Calculated properties

(Si, Ti):ZrO2, antipolar orthorhombic Pbca, Si/(all cations) = 3.12%, Ti/(all cations) = 3.12% (fully relaxed Zr30SiTiO64 supercell, one special quasi-random structure) was studied in DFT-LDA (remark: not checked against measurements), where its pseudocubic lattice parameter, shortest axis equals 4.966 Å, its second-longest pseudocubic lattice parameter equals 5.019 Å and its longest pseudocubic lattice constant equals 5.183 Å.
Within DFT-LDA, antipolar orthorhombic (Pbca) HfO2 with Ca on 6.25% of the cation sites and compensating vacancies on 3.12% of the O sites (clamped to the polar phase's (111) plane at +2% biaxial strain, in its own lowest orientation, one quasi-random Hf30Ca2O62 cell) (remark: not checked against measurements) is found to have a pseudocubic lattice parameter, shortest axis of 5.003 Å, a second-longest pseudocubic lattice parameter of 5.075 Å and a longest pseudocubic lattice constant of 5.231 Å.